Calculated properties

Formula; Space group; Functional; Mixing enthalpy with respect to Fm-3m LaPo and Fm-3m LaTe [meV/atom]
La2PoTe; P4/mmm; RPA@r2SCAN; 8.366